DFT results

Calculations on Ti2Ru6B (Fm-3m, No. 225) with SOGGA yield a heat of formation of -0.29 eV per atom.
Calculations on the (010) facet of TlTaSe3 (Pnma, No. 62) (7.2 Å film) with HSE12 yield a calculated band gap of 2.61 eV.
With r²SCAN, we obtain for Li2RaGeTe3Se (Cm, No. 8) a heat of formation of -1.08 eV per atom.
Calculations on Mg2HgZnSe2S2 (C2, No. 5) with HSE06 yield a volume of 24.4 Å^3/atom.
Calculations on the (11-20) facet of GaAl3As2Sb2 (P3m1, No. 156) (6.3 Å film) with PET-OMAD-S (machine-learned potential) yield a surface formation energy of 0.56 J/m2.
With HSE12, we obtain for S substituting for N in Ti3FeN (Cmcm) (1 in 6) an average DOS within approximately ±0.4 eV of the Fermi level of 0.285 states/eV per atom.
Calculations on CuSnSb (P3m1, No. 156) with optB88-vdW yield an average DOS within approximately ±0.4 eV of the Fermi level of 0.446 states/eV per atom.
With HSE12, we obtain for the (010) facet of CdHgZn2Te4 (Cm, No. 8) (6.6 Å film) an electron affinity χ of 3.27 eV.
With LDA, we obtain for a (0001) slab of Co3Pd (about 8 Å thick, with Cu for the outermost Pd) a WF of 5.10 eV.
With r²SCAN, we obtain for the (110) surface of Ca5Zn4Ge (P4/mmm) (5.1 Å film) an average DOS within approximately ±0.2 eV of the Fermi level of 0.539 states/eV per atom.
Calculations on the (001) surface of Co5Pt2 (C2/m) (17.1 Å film) with N12 yield an average DOS within approximately ±0.2 eV of the Fermi level of 1.191 states/eV per atom, a spin polarization around the Fermi energy of -71.96 % and a highest spin moment of any atom of 1.851 μ_B.
With MACE-MPA-0 (machine-learned potential), we obtain for the (11-20) facet of CaSn2Te3 (P-3m1, No. 164) (6.7 Å film) a surface formation energy of 0.44 J/m2.